Simulation summary

We ran LAK on zinc metavanadate (ZnV<sub>2</sub>O<sub>6</sub>) in C2, monoclinic (remark: doubtful) and found that its direction-averaged hole mass m<sub>h</sub> (harmonic mean) is 2.936 m₀.
When sodium chromite (NaCrO<sub>2</sub>) in C2/m, monoclinic ((001) plane strained biaxially by +1.5%) is calculated with mBJ, the direction-averaged hole mass m<sub>h</sub> (harmonic mean) is 2.901 m₀ and the largest atomic spin magnetic moment is 2.726 μ_B.
We ran DFT (PBEsol) on aluminum sulfide (Al<sub>2</sub>S<sub>3</sub>) in Cc, monoclinic and found that its direction-averaged hole mass m<sub>h</sub> (harmonic mean) is 1.397 m₀.
When Hf<sub>3</sub>ZrO<sub>8</sub> (hafnium zirconium oxide) in P-4m2, tetragonal ((100) plane strained biaxially by +1.5%) is calculated with DFT (PBEsol), the direction-averaged hole mass m<sub>h</sub> (harmonic mean) is 1.186 m₀, the E<sub>strain</sub> is 4.137 meV per atom and the average in-plane stress (tensile positive) is 4.260 GPa.
We ran DFT (PBE) on K2PbO3 in Cmcm (remark: doubtful) and found that its direction-averaged hole mass m<sub>h</sub> (harmonic mean) is 2.148 m₀.
When TiSiC<sub>2</sub> in P6<sub>3</sub>mc, hexagonal is calculated with PW91, the direction-averaged hole mass m<sub>h</sub> (harmonic mean) is 0.675 m₀.
When ilmenite-type MnNiO<sub>3</sub> in R-3, rhombohedral (+4.5% axial strain along [1-100] at fixed cross-section) is calculated with PW91 (remark: not the ground state), the direction-averaged hole mass m<sub>h</sub> (harmonic mean) is 1.784 m₀ and the largest atomic spin magnetic moment is 2.954 μ_B. Measurements on unstrained MnNiO3 (R-3) find an ordered moment of 2.2 μB (for Mn, neutron diffraction).
We ran DFT (PBEsol) on titanium dioxide (TiO<sub>2</sub>) in P3<sub>2</sub>21, trigonal ((0001) plane strained biaxially by +1.6%) (remark: doubtful) and found that its direction-averaged hole mass m<sub>h</sub> (harmonic mean) is 1.529 m₀. Experimentally, unstrained TiO2 (anatase, I41/amd) has a hole mass of 0.8 m_e (298 K).
When ferroelectric LiTaO3 in R3c (+1% uniaxial strain along [11-20], other dimensions held) is calculated with DFT (LDA) (remark: doubtful), the direction-averaged hole mass m<sub>h</sub> (harmonic mean) is 2.181 m₀.
We ran PBE+D3(BJ) on W<sub>4</sub>Se<sub>7</sub>Te in Cm, monoclinic ((100) plane strained biaxially by +1.2%) and found that its direction-averaged hole mass m<sub>h</sub> (harmonic mean) is 0.827 m₀, its E<sub>strain</sub> is 3.854 meV per atom and its average in-plane stress (tensile positive) is 2.531 GPa.
When wurtzite-derived zinc silicon nitride (uniaxial strain ε = +1.5% along [100]) is calculated with DFT (r2SCAN), the direction-averaged hole mass m<sub>h</sub> (harmonic mean) is 1.142 m₀, the E<sub>strain</sub> is 2.327 meV per atom and the uniaxial tensile stress (negative in compression) is 4.945 GPa.
We ran DFT (r2SCAN) on rocksalt lead selenide in Fm-3m, cubic and found that its direction-averaged hole mass m<sub>h</sub> (harmonic mean) is 0.129 m₀. As measured, it has a hole mass of 0.34 m_e (300 K).
We ran DFT (PBEsol) on Ge2NPO in Cc (+1.2% biaxial strain in the (001) plane) (remark: doubtful) and found that its direction-averaged hole mass m<sub>h</sub> (harmonic mean) is 1.663 m₀.
We ran DFT (PBE) on PbFCl in P6<sub>3</sub>/mmc, hexagonal and found that its direction-averaged hole mass m<sub>h</sub> (harmonic mean) is 1.058 m₀.
When In<sub>3</sub>AlSb<sub>4</sub> (indium aluminum antimonide) in Pm, monoclinic is calculated with LAK (remark: doubtful: the gap is so narrow that the bands may be inverted), the direction-averaged hole mass m<sub>h</sub> (harmonic mean) is 0.056 m₀.
When MgZnF<sub>4</sub> (magnesium zinc fluoride) in Cmmm, orthorhombic is calculated with DFT (LDA) (remark: doubtful), the direction-averaged hole mass m<sub>h</sub> (harmonic mean) is 2.148 m₀.
When Al<sub>4</sub>AsSb<sub>3</sub> in I-42m, tetragonal ((001) plane strained biaxially by -2.4%) is calculated with DFT (PBEsol), the direction-averaged hole mass m<sub>h</sub> (harmonic mean) is 0.189 m₀, the E<sub>strain</sub> is 9.032 meV per atom and the average in-plane stress (tensile positive) is -2.217 GPa.
We ran DFT (PBEsol) on Sc<sub>2</sub>GeSb<sub>2</sub>S<sub>7</sub> in P-3m1, trigonal and found that its direction-averaged hole mass m<sub>h</sub> (harmonic mean) is 0.705 m₀.
When LiInNF in R3m, rhombohedral is calculated with PBE+D3(BJ) (remark: doubtful), the direction-averaged hole mass m<sub>h</sub> (harmonic mean) is 0.390 m₀.
When GaAl<sub>3</sub>N<sub>4</sub> (gallium aluminum nitride) in C2/m, monoclinic ((001) plane strained biaxially by +2%) is calculated with AM05, the direction-averaged hole mass m<sub>h</sub> (harmonic mean) is 0.581 m₀.
We ran PBE+D3(BJ) on O3-nickel dioxide ((0001) plane strained biaxially by +1.2%) and found that its direction-averaged hole mass m<sub>h</sub> (harmonic mean) is 4.073 m₀, its E<sub>strain</sub> is 3.213 meV per atom and its average in-plane stress (tensile positive) is 4.158 GPa.
We ran revTPSS on Li<sub>2</sub>GeTeO<sub>6</sub> in R3, rhombohedral and found that its direction-averaged hole mass m<sub>h</sub> (harmonic mean) is 2.014 m₀.
When K<sub>3</sub>TaNb<sub>2</sub>O<sub>9</sub> (potassium tantalum niobium oxide) in Cm, monoclinic ((001) plane strained biaxially by +3%) is calculated with DFT (PBEsol) (remark: doubtful), the direction-averaged hole mass m<sub>h</sub> (harmonic mean) is 1.641 m₀.
We ran vdW-DF2 on lutetium niobate (LuNbO<sub>4</sub>) in P-4m2, tetragonal and found that its direction-averaged hole mass m<sub>h</sub> (harmonic mean) is 1.459 m₀.